•Si≡O3 defect near the interface of SiO2 on Si-strained Si0.75Ge0.25(001), 3.6 Å into the amorphous SiO2 from interface 2, total charge 0, reaction: Si-H + HF → Si-F + H2
functional: r²SCAN+rVV10 + transition-state theory with a kT/h prefactor
remark: one path at one site in one model; not checked against measurements
common logarithm of the forward rate coefficient in s⁻¹, with zero-point correction, at 125 °C: -5.7
common logarithm of the forward rate coefficient in s⁻¹, with zero-point correction, at 400 °C: 2.1

a regular Si-O bond near the interface of monoclinic HfO2(001) on amorphous SiO2, 0.6 Å into the amorphous SiO2 from interface 1, total charge 0, reaction: Si-O + H2 → Si-H + H-O
functional: HSE06 + transition-state theory with a kT/h prefactor
remark: one path at one site in one model; the bonds that change differ from those named; may include a change elsewhere in the stack; more than one step, with one saddle converged; not checked against measurements
common logarithm of the forward rate coefficient in s⁻¹, with zero-point correction, at 125 °C: -18.9
common logarithm of the forward rate coefficient in s⁻¹, with zero-point correction, at 400 °C: -5.7
log10(k_rev/s⁻¹) with zero-point energy correction at 125 °C: -2.8
log10(k_rev/s⁻¹) with zero-point energy correction at 400 °C: 3.9

O vacancy near the interface between amorphous Al2O3 and bixbyite In2O3(001), Al2O3 on top, 5.2 Å into the amorphous Al2O3 from interface 1, total charge +2, reaction: H in the O vacancy + H on a nearby anion → the vacancy + H2
functional: HSE06 + transition-state theory with a kT/h prefactor
remark: one path at one site in one model; not checked against measurements
common logarithm of the forward rate coefficient in s⁻¹, with zero-point correction, at 125 °C: 5.8
common logarithm of the forward rate coefficient in s⁻¹, with zero-point correction, at 400 °C: 8.9
log10(k_rev/s⁻¹) with zero-point energy correction at 125 °C: 9.7
log10(k_rev/s⁻¹) with zero-point energy correction at 400 °C: 11.2

an O vacancy near the interface of SiO2 on Si(001) (model 2), 1.4 Å into the amorphous SiO2 from interface 1, total charge 0, reaction: Si-Si + H2O → Si-OH + H-Si
functional: HISS + transition-state theory with a kT/h prefactor
remark: one path at one site in one model; the reactants have a lower arrangement; not checked against measurements
common logarithm of the forward rate coefficient in s⁻¹, with zero-point correction, at 125 °C: -2.7
common logarithm of the forward rate coefficient in s⁻¹, with zero-point correction, at 400 °C: 3.9

regular Ga-O bond near the interface of amorphous SiO2 on β-Ga2O3(010), 1.5 Å into the β-Ga2O3 from interface 1, total charge 0, reaction: Ga-O + H2 → Ga-H + H-O
functional: HISS + transition-state theory with a kT/h prefactor
remark: one path at one site in one model; not checked against measurements
common logarithm of the forward rate coefficient in s⁻¹, with zero-point correction, at 125 °C: -4.3
common logarithm of the forward rate coefficient in s⁻¹, with zero-point correction, at 400 °C: 3.0
log10(k_rev/s⁻¹) with zero-point energy correction at 125 °C: 4.7
log10(k_rev/s⁻¹) with zero-point energy correction at 400 °C: 8.3

Si dangling bond (backed by two O and one Ge) near the interface of SiO2 on Ge(001), 1.1 Å into the amorphous SiO2 from interface 2, total charge 0, reaction: Si-H → bare Si + H in a nearby bond
functional: r²SCAN + transition-state theory with a kT/h prefactor
remark: one path at one site in one model; a route with other bond changes is lower; the same calculation in HSE06 missed its lab check
common logarithm of the forward rate coefficient in s⁻¹, with zero-point correction, at 125 °C: -27.8
common logarithm of the forward rate coefficient in s⁻¹, with zero-point correction, at 400 °C: -10.9
log10(k_rev/s⁻¹) with zero-point energy correction at 125 °C: 1.6
log10(k_rev/s⁻¹) with zero-point energy correction at 400 °C: 6.4

C dangling bond back-bonded to three Si atoms near the interface of SiO2 on the polar faces of 4H-SiC (model 4), 0.8 Å into the 4H-SiC from interface 2, the C face, (000-1), of 4H-SiC against SiO2, total charge 0, reaction: C• + H2 → C-H + H
functional: HSE06 + transition-state theory with a kT/h prefactor
remark: one path at one site in one model; this method missed its lab check
common logarithm of the forward rate coefficient in s⁻¹, with zero-point correction, at 125 °C: 9.6
common logarithm of the forward rate coefficient in s⁻¹, with zero-point correction, at 400 °C: 11.2
log10(k_rev/s⁻¹) with zero-point energy correction at 125 °C: 9.5
log10(k_rev/s⁻¹) with zero-point energy correction at 400 °C: 11.1

regular Si–Si bond near the Si(001)/Si4O5N2 interface, 1.0 Å into the Si from interface 1, total charge 0, reaction: Si-Si + H2O → Si-OH + H-Si
functional: r²SCAN+rVV10 + transition-state theory with a kT/h prefactor
remark: one path at one site in one model; not checked against measurements
common logarithm of the forward rate coefficient in s⁻¹, with zero-point correction, at 125 °C: -11.1
common logarithm of the forward rate coefficient in s⁻¹, with zero-point correction, at 400 °C: -1.1
log10(k_rev/s⁻¹) with zero-point energy correction at 125 °C: -9.3
log10(k_rev/s⁻¹) with zero-point energy correction at 400 °C: 0.0

Si dangling bond bonded to two Si atoms and one Ge atom near the SiO2/strained Si0.5Ge0.5(001) interface, Si0.5Ge0.5 at the in-plane lattice constant of Si, 0.8 Å into the Si0.5Ge0.5 from interface 2, total charge 0, reaction: Si• + H2 → Si-H + H
functional: HSE06 + transition-state theory with a kT/h prefactor
remark: one path at one site in one model; the released atom ends up bonded, not free; this method missed its lab check
common logarithm of the forward rate coefficient in s⁻¹, with zero-point correction, at 125 °C: 1.1
common logarithm of the forward rate coefficient in s⁻¹, with zero-point correction, at 400 °C: 6.1

N dangling bond (backed by two Si and one Ga) near the interface of Si3N4 on the polar faces of Al0.25Ga0.75N, 1.4 Å into the amorphous Si3N4 from interface 1, the metal face, (0001), of Al0.25Ga0.75N against Si3N4, total charge 0, reaction: N• + H2 → N-H + H
functional: LC-ωPBE + transition-state theory with a kT/h prefactor
remark: one path at one site in one model; the dangling bond's spin starts on another atom; an end point may not be fully relaxed; not checked against measurements
common logarithm of the forward rate coefficient in s⁻¹, with zero-point correction, at 125 °C: 4.3
common logarithm of the forward rate coefficient in s⁻¹, with zero-point correction, at 400 °C: 8.1
log10(k_rev/s⁻¹) with zero-point energy correction at 125 °C: 2.6
log10(k_rev/s⁻¹) with zero-point energy correction at 400 °C: 7.0

normal O site near the interface of an amorphous HfO2 film on amorphous InGaZn4O7, 1.8 Å into the amorphous InGaZn4O7 from interface 1, total charge +1, reaction: O-H → H on another O, sought towards the channel's middle
functional: HISS + transition-state theory with a kT/h prefactor
remark: one path at one site in one model; not checked against measurements
common logarithm of the forward rate coefficient in s⁻¹, with zero-point correction, at 125 °C: 9.7
common logarithm of the forward rate coefficient in s⁻¹, with zero-point correction, at 400 °C: 11.2

an O vacancy near the interface of amorphous Al2O3 on amorphous InGa3Zn2O8, 1.3 Å into the amorphous Al2O3 from interface 2, total charge +1, reaction: H in the O vacancy → the vacancy + H on a nearby anion
functional: HISS + transition-state theory with a kT/h prefactor
remark: one path at one site in one model; not checked against measurements
common logarithm of the forward rate coefficient in s⁻¹, with zero-point correction, at 125 °C: -12.2
common logarithm of the forward rate coefficient in s⁻¹, with zero-point correction, at 400 °C: -1.7
log10(k_rev/s⁻¹) with zero-point energy correction at 125 °C: 2.8
log10(k_rev/s⁻¹) with zero-point energy correction at 400 °C: 7.1

an O vacancy near the interface of HfO2/SiO2 on Si(001), 4.5 Å into the amorphous HfO2 from interface 2, the first interface of SiO2 with HfO2, total charge +1, reaction: H in the O vacancy → the vacancy + H on a nearby anion
functional: HSE06 + transition-state theory with a kT/h prefactor
remark: one path at one site in one model; not checked against measurements
common logarithm of the forward rate coefficient in s⁻¹, with zero-point correction, at 125 °C: -11.0
common logarithm of the forward rate coefficient in s⁻¹, with zero-point correction, at 400 °C: -1.0
log10(k_rev/s⁻¹) with zero-point energy correction at 125 °C: 7.4
log10(k_rev/s⁻¹) with zero-point energy correction at 400 °C: 9.9

O vacancy near the amorphous Al2O3/amorphous In3GaZn2O8 interface, 0.4 Å into the amorphous In3GaZn2O8 from interface 1, total charge 0, reaction: the O vacancy + H2 → 2 H on its cations
functional: HSE06 + transition-state theory with a kT/h prefactor
remark: one path at one site in one model; not checked against measurements
common logarithm of the forward rate coefficient in s⁻¹, with zero-point correction, at 125 °C: 3.9
common logarithm of the forward rate coefficient in s⁻¹, with zero-point correction, at 400 °C: 7.8
log10(k_rev/s⁻¹) with zero-point energy correction at 125 °C: -3.3
log10(k_rev/s⁻¹) with zero-point energy correction at 400 °C: 3.5

N-vacancy defect near the interface between Al2O3 and Al0.25Ga0.75N(0001), 1.5 Å into the Al0.25Ga0.75N from interface 1, the Ga face, (0001), of Al0.25Ga0.75N against Al2O3, total charge +2, reaction: H in the N vacancy → the vacancy + H on a nearby anion
functional: HISS + transition-state theory with a kT/h prefactor
remark: one path at one site in one model; not checked against measurements
common logarithm of the forward rate coefficient in s⁻¹, with zero-point correction, at 125 °C: -11.9
common logarithm of the forward rate coefficient in s⁻¹, with zero-point correction, at 400 °C: -1.5

O vacancy near the amorphous HfO2/amorphous In3GaZn2O8 interface, 6.3 Å into the amorphous In3GaZn2O8 from interface 2, total charge 0, reaction: the O vacancy + H2 → 2 H on its cations
functional: r²SCAN + transition-state theory with a kT/h prefactor
remark: one path at one site in one model; may include a change elsewhere in the stack; not checked against measurements
common logarithm of the forward rate coefficient in s⁻¹, with zero-point correction, at 125 °C: 5.2
common logarithm of the forward rate coefficient in s⁻¹, with zero-point correction, at 400 °C: 8.6
log10(k_rev/s⁻¹) with zero-point energy correction at 125 °C: 0.7
log10(k_rev/s⁻¹) with zero-point energy correction at 400 °C: 5.9

a Si dangling bond (backed by three N) near the interface of Si3N4 on the polar faces of GaN, 1.0 Å into the amorphous Si3N4 from interface 2, the N face, (000-1), of GaN against Si3N4, total charge +1, reaction: Si-H + H on an anion → bare Si + H2
functional: r²SCAN + transition-state theory with a kT/h prefactor
remark: one path at one site in one model; the bonds that change differ from those named; not checked against measurements
common logarithm of the forward rate coefficient in s⁻¹, with zero-point correction, at 125 °C: -9.0
common logarithm of the forward rate coefficient in s⁻¹, with zero-point correction, at 400 °C: 0.2
log10(k_rev/s⁻¹) with zero-point energy correction at 125 °C: 7.8
log10(k_rev/s⁻¹) with zero-point energy correction at 400 °C: 10.1

V_O near the Al2O3/GaAs(001) interface (Ga-terminated GaAs), 1.1 Å into the amorphous Al2O3 from interface 1, the upper cation-terminated (001) face of GaAs against Al2O3, total charge +1, reaction: H in the O vacancy → the vacancy + H on a nearby anion
functional: HISS + transition-state theory with a kT/h prefactor
remark: one path at one site in one model; not checked against measurements
common logarithm of the forward rate coefficient in s⁻¹, with zero-point correction, at 125 °C: -5.4
common logarithm of the forward rate coefficient in s⁻¹, with zero-point correction, at 400 °C: 2.3
log10(k_rev/s⁻¹) with zero-point energy correction at 125 °C: 6.4
log10(k_rev/s⁻¹) with zero-point energy correction at 400 °C: 9.3

near-interface O vacancy in GeO2/Ge(001), 1.9 Å into the amorphous GeO2 from interface 1, total charge 0, reaction: Ge-Ge + H2 → Ge-H + H-Ge
functional: r²SCAN+rVV10 + transition-state theory with a kT/h prefactor
remark: one path at one site in one model; not checked against measurements
common logarithm of the forward rate coefficient in s⁻¹, with zero-point correction, at 125 °C: -14.7
common logarithm of the forward rate coefficient in s⁻¹, with zero-point correction, at 400 °C: -3.2
log10(k_rev/s⁻¹) with zero-point energy correction at 125 °C: -7.5
log10(k_rev/s⁻¹) with zero-point energy correction at 400 °C: 1.1

intact Al–O bond near the amorphous HfO2/amorphous Al2O3 interface, 0.3 Å into the amorphous Al2O3 from interface 2, total charge 0, reaction: among the atoms of Al-O + H2, a step that breaks H-H and forms Hf-H, Hf-H and O-H
functional: HISS + transition-state theory with a kT/h prefactor
remark: one path at one site in one model; a more direct path may be much lower; not checked against measurements
common logarithm of the forward rate coefficient in s⁻¹, with zero-point correction, at 125 °C: -4.6
common logarithm of the forward rate coefficient in s⁻¹, with zero-point correction, at 400 °C: 2.8
log10(k_rev/s⁻¹) with zero-point energy correction at 125 °C: 6.9
log10(k_rev/s⁻¹) with zero-point energy correction at 400 °C: 9.6

an O vacancy near the interface of amorphous La2O3 on amorphous SiO2, 1.8 Å into the amorphous La2O3 from interface 1, total charge +1, reaction: H in the O vacancy → the vacancy + H on a nearby anion
functional: HSE06 + transition-state theory with a kT/h prefactor
remark: one path at one site in one model; not checked against measurements
common logarithm of the forward rate coefficient in s⁻¹, with zero-point correction, at 125 °C: -18.5
common logarithm of the forward rate coefficient in s⁻¹, with zero-point correction, at 400 °C: -5.5
log10(k_rev/s⁻¹) with zero-point energy correction at 125 °C: 9.7
log10(k_rev/s⁻¹) with zero-point energy correction at 400 °C: 11.2

an O vacancy near the interface of amorphous Al2O3 on amorphous InGaZn4O7, 0.2 Å into the amorphous InGaZn4O7 from interface 2, total charge 0, reaction: the O vacancy + H2 → 2 H on its cations
functional: RPBE + transition-state theory with a kT/h prefactor
remark: one path at one site in one model; not checked against measurements
common logarithm of the forward rate coefficient in s⁻¹, with zero-point correction, at 125 °C: 3.9
common logarithm of the forward rate coefficient in s⁻¹, with zero-point correction, at 400 °C: 7.8
log10(k_rev/s⁻¹) with zero-point energy correction at 125 °C: 1.8
log10(k_rev/s⁻¹) with zero-point energy correction at 400 °C: 6.6

near-interface Si dangling bond with one Ge and two Si back-bonds under HfO2/SiO2 on Si-strained Si0.75Ge0.25(001), 0.4 Å into the Si0.75Ge0.25 from interface 1, the upper (001) face of Si0.75Ge0.25 against SiO2, total charge 0, reaction: Si• + H2O → Si-OH + H
functional: RPBE + transition-state theory with a kT/h prefactor
remark: one path at one site in one model; the released atom ends up bonded, not free; an end point may not be fully relaxed; the start differs between HSE06 and r2SCAN; not checked against measurements
common logarithm of the forward rate coefficient in s⁻¹, with zero-point correction, at 125 °C: 4.6
common logarithm of the forward rate coefficient in s⁻¹, with zero-point correction, at 400 °C: 8.2

Ga dangling bond back-bonded to three N atoms near the interface of SiO2 on the polar faces of GaN, 0.7 Å into the GaN from interface 1, the Ga face, (0001), of GaN against SiO2, total charge 0, reaction: Ga• + H2 → Ga-H + H
functional: HSE06 + transition-state theory with a kT/h prefactor
remark: one path at one site in one model; the released atom ends up bonded, not free; more than one step, with one saddle converged; the reactants have a lower arrangement; not checked against measurements
common logarithm of the forward rate coefficient in s⁻¹, with zero-point correction, at 125 °C: 5.7
common logarithm of the forward rate coefficient in s⁻¹, with zero-point correction, at 400 °C: 8.9